{"compound": "tetragonal Pb₂ZrSnO₆", "space_group": "I4mm", "system": "-0.5% biaxial strain in the (001) plane", "method": "HSE03", "calculated band gap [eV]": 3.24}
{"compound": "trigonal YAlO₃", "space_group": "P3m1", "method": "r2SCANh", "calculated band gap [eV]": 4.39}
{"compound": "rhombohedral InSe", "system": "+1% uniaxial strain along [0001]", "method": "PBE0@PBE", "calculated band gap [eV]": 1.21, "observed": "unstrained InSe (γ, R3m): band gap = 1.26 eV (single crystal, 300 K, direct)"}
{"compound": "ZrO2", "space_group": "P42/nmc", "system": "-1% biaxial strain in the (001) plane", "method": "GW (G0W0 from PBE)", "calculated band gap [eV]": 5.58, "observed": "unstrained ZrO2 (tetragonal, P42/nmc): band gap = 5.8 eV"}